Crystal & Case & Method & Remark & BE(Al 2p3/2) relative to E$_{vac}$ of the surface prior to adsorption (single-line experimental calibration) [eV] \\
\hline
F-covered AlN(0001) (3 F per 4 topmost Al) & surface Al atom (bonded to F and 3 N; 1.7 Å below the adsorbate-free surface's top heavy atom) beside intact adsorbed HBr, adsorbed at a surface density of 1.00 × 10¹⁴ per cm² & r²SCAN ΔSCF on r²SCAN+rVV10 geometries & its lab check passed, but had no case like this; the slab has an unscreened polarization field; the slab's own field lowers the top's lines by roughly 0.55 eV against the substrate's; its calibration, in a metal, may not carry over; at best metastable, as a reacted form is lower; a bond of the surface opens & 79.72 \\